Measurements on SnO2 (P42/mnm) find a formation enthalpy of -138.1 kcal/mol, or -1.996 eV/atom (291 K). We ran r²SCAN+rVV10 on SnO2 (P42/mmc) and found that its formation energy from the elements is -1.09 eV atom⁻¹.

We ran r²SCAN with the gap of G₀W₀@r²SCAN, with independent particles on Cd2ZnI6 (P-31m) (gap: G0W0, wavelength: 193, period: 100, width: 30, height: 150) and found that its Re(ñ) of the film at 193 nm is 2.36 and its k_film(193 nm) is 0.76.